Computed values

Ti3Nb3Co7 in R3m, neutral Co-site vacancy (V_Co) (site 3 of 3), calculated in a cell of 52 atoms / r2SCAN+rVV10 (remark: doubtful) / density of states within about 0.4 eV of the Fermi level: 1.039 states/eV per atom / spin polarisation near the Fermi level: -18.14 % / net spin moment of the cell: 27.28 μB / largest spin moment on one atom: 1.792 μB
CuBiO2 in C2/m / vdW-DF2 (remark: doubtful: it includes the strain energy of another functional's geometry) / formation energy: -1.11 eV per atom
Mn2FeGaN in P4/mmm / AM05 / density of states within about 0.4 eV of the Fermi level: 0.890 states/eV per atom / spin polarisation near the Fermi level: -17.26 % / largest spin moment on one atom: 1.118 μB
MgPd2Zn in P4/mmm, (110) surface, 6.2 Å film / LDA / work function: 4.19 eV
AgAlSe2 in P42/m, (101) surface, 17.2 Å film / LAK / ionization potential: 6.11 eV
SrCaSe2S2 in Pnc2 / GGA-PBEsol / mean electron effective mass: 0.44 electron masses
PdAg3, (100)-oriented film, ~12 Å thick ({0001} of the parent hexagonal lattice) / HSE / density of states within about 0.2 eV of the Fermi level: 0.202 states/eV per atom
Zr3Co2PtAl3 in P-62m, (10-10) surface plane, film thickness 12.0 Å / r²SCAN / surface energy: 2.26 J/m²
K2NiF4-type dicalcium silicate, Cu substitutional on Ca (Cu_Ca), sublattice concentration 1/10 / HSE / computed widest gap near the Fermi level: 3.395 eV / computed gap between filled and empty levels: 2.449 eV / net spin moment of the cell: 1 μB / largest spin moment on one atom: 0.687 μB
La3Ir in Pnma, (100) surface plane, film thickness 11.0 Å / r2SCAN+D3(BJ) / work function: 2.90 eV
LiBaBi in P4/nmm, (100) surface, 12.4 Å film / WC / electron affinity: 1.57 eV
HfZr3Nb in P-1 / SevenNet-l3i5 (machine-learned potential) / volume: 22.4 Å³ per atom
La2CuGa4Al3 in P-4m2, neutral La vacancy, 30-atom cell, from the pure elements / r²SCAN / formation energy: 3.74 eV
CaInBr3 in Cmcm, (010) surface plane, film thickness 13.8 Å / r²SCAN / surface energy: 0.11 J/m²
Zr2NiCu in P21/m, (010) surface, 4.1 Å film / r²SCAN / density of states within about 0.2 eV of the Fermi level: 0.704 states/eV per atom
Cd3Zn2SSe4 in R3m, (11-20) surface plane, film thickness 8.3 Å / r²SCAN / electron affinity: 4.05 eV
LaHfNbN3 in P21/m / HSE (remark: doubtful: it includes the strain energy of another functional's geometry) / formation energy: -1.49 eV per atom
CoPdNi in C2/m, (100) surface plane, film thickness 21.3 Å / HSE / work function: 4.37 eV
MgZrPdZn in F-43m, (110) surface plane, film thickness 13.7 Å / HISS / work function: 3.93 eV
WPt3 in Pmmn, (100) surface, 4.5 Å film / HSE (remark: doubtful: it includes the strain energy of another functional's geometry) / surface energy: 1.98 J/m²
palladium silicide (Pd2Si) in P31m, Cd substitutional on Pd (Cd_Pd) (11-fold site), sublattice concentration 1/18 / HSE (remark: doubtful: it includes the strain energy of another functional's geometry) / substitution energy: 1.35 eV
eta-Ti4Ni2O, Cu substitutional on Ni (Cu_Ni), sublattice concentration 1/8 / GGA-PBEsol / substitution energy: 0.67 eV
Cs3RbHg2Sn2 in Pm / rev-vdW-DF2 / computed widest gap near the Fermi level: 0.372 eV / computed gap between filled and empty levels: 0.372 eV
MnPt7 in I4/mmm, neutral Pt-site vacancy (V_Pt) (site 1 of 3), Mn-rich environment, 32 atoms per supercell / r²SCAN (remark: doubtful) / formation energy: 0.97 eV
Rb2MnF5 in P4/mmm, Ni substituting for Mn, 1 in 4 / rMS-RPBEl (remark: doubtful: the moment doesn't fit the electron count, so bands are partly filled on this k-mesh) / net spin moment of the cell: 2.4 μB / largest spin moment on one atom: 3.643 μB
La2Sc4Ge3O2 in I4/mmm, (101) surface plane, film thickness 12.6 Å / HSE12s / work function: 2.67 eV
TiCoAgAl in P4mm, (110) surface plane, film thickness 8.0 Å / GGA-PBEsol / density of states within about 0.2 eV of the Fermi level: 0.749 states/eV per atom
laitakarite (Bi4Se3) in R-3m, Ge substitutional on Bi (Ge_Bi) (6-fold site), sublattice concentration 1/16 / LDA / substitution energy: 0.39 eV
PdCo2NiGe2 in P3m1, (11-20) surface, 8.0 Å film / r²SCAN (remark: doubtful: it includes the strain energy of another functional's geometry) / surface energy: 1.33 J/m²
MnCoPtGa, (110) film, about 8 Å thick, with Ni for the outermost Co / HSE / net magnetic moment: 1.37 μB per atom
GaSe2 in P-1 / HSE06+D3 / mean electron effective mass: 0.32 electron masses
Ir4Ag2Rh in Cmcm / r2SCAN+SOC (remark: doubtful: it includes the strain energy of another functional's geometry) / energy of mixing from Ir4Rh3 and Ir4Ag3 in the I4/mmm structure: 115.3 meV/atom